[GGA-PBEsol] CuPtFe [Imm2, No. 44], spins 120° spiral: electronic density of states near the Fermi level (within about 0.4 eV) = 0.917 states/eV per atom, max. atomic spin moment m_s = 2.818 μB, energy relative to the FM-initialized state = 169.2 meV per Fe atom
[PET-OMat-S (machine-learned potential)] WCrP₈ [C2, No. 5]: G_H = 77.22 GPa, VRH Young's modulus = 191.2 GPa, polycrystalline Poisson's ratio ν (Hill average) = 0.238, polycrystalline longitudinal elastic wave velocity v_l = 6.618 km/s, transverse acoustic velocity v_T in polycrystalline form = 3.881 km/s, Debye temperature from elastic wave velocities = 512.0 K
[SevenNet-0 (machine-learned potential)] ordered Sn₀.₄Si₀.₂Ge₀.₄ [R3m, No. 160]: K_0 = 44 GPa
[PBEsol+DMFT] MoPt3Si5 [P3m1]: largest long-lived d-shell local moment in the paramagnetic state = 0.342 μB, max. instantaneous d moment = 1.847 μB, quasi-particle mass in units of the bare band mass = 1.137
[r²SCAN] ordered Hf₀.₅Ti₀.₅Cr₂ [Pmma, No. 51]: atomic volume = 13.9 Å^3/atom
[vdW-DF-C09] In₂CuNi₂Pd [Cmmm, No. 65]: electronic density of states near the Fermi level (within about 0.2 eV) = 0.687 states/eV per atom
[GGA-PBEsol] Al₅PdFe₄ [P4/mmm, No. 123]: electronic density of states near the Fermi level (within about 0.2 eV) = 0.861 states/eV per atom, spin polarization near E_F = -57.61 %, max. atomic spin moment m_s = 0.781 μB, MCA energy (positive for easy-axis anisotropy) = 0.009 meV per atom, K_MCA (> 0 for an easy axis) = 0.126 MJ/m³, m_L (most magnetic element) = 0.034 μB
[PET-OMat-S (machine-learned potential)] Ag2Cu3CoSn2 [Pm], at 6 GPa: atomic volume = 15.0 Å^3/atom